Calculated properties

r2SCAN+rVV10 gives a (111) superlattice of perovskite CaTiO3 and CaHfO3 (1 and 1 cation planes in turn, stress-free, space group P21/c) (remark: not checked against measurements) a largest displacement of O from its ideal site of 0.53 Å.